First-principles data

Within r²SCAN, tungsten carbide (space group P-6m2, #187) (WC-type phase, uniaxially strained normal to (10-10), no Poisson relaxation) is found to have an in-plane normal stress (along [-12-10], at the highest stress, positive in tension) of 21.9 GPa, an in-plane normal stress (perpendicular to [-12-10] in the plane, at the highest stress, positive in tension) of 16.6 GPa, a shortest W-C distance (among the unstrained crystal's neighbours, at the highest stress) of 2.24 Å and a longest W-C distance (among the unstrained crystal's neighbours, at the highest stress) of 2.55 Å.